DFT results

amorphous InGaZnO4 of low density (5.53 g/cm³), In atom (neighbours O at 2.06, 2.11, 2.19 and 2.28 Å; H at 1.80 Å; nearest metal Ga at 3.23 Å; 1.8 Å from the defect) at an O vacancy holding one H (charge 0; as H on metal; the missing O was bonded to 4 In; nearest metals In at 2.2 Å, In at 2.3 Å, In at 2.6 Å, In at 2.7 Å and Ga at 3.6 Å) / r2SCAN (remark: a learned potential made the glass; this form is never the stable one in HSE06) / site-projected s spin magnetisation (PAW sphere): 0.010 electrons / p contribution to the atom's net spin in its projector augmented-wave (PAW) sphere: 0.011 electrons / d spin density integrated over the atom's PAW sphere: 0.001 electrons